First-principles data

crystal & symmetry & case & functional & largest shift of a host atom [Å] \\
\hline
Mn2SnS6 & C2/m & neutral Mn interstitial, 27-atom cell & r2SCAN+rVV10 & 0.340 \\